Computed values

With DFT (r2SCAN), we obtain for ordered W0.75Mo0.25 (R-3m) a density of states within about 0.2 eV of the Fermi level of 0.434 states/eV per atom and a mean Fermi velocity of 8.105 10⁵ m/s.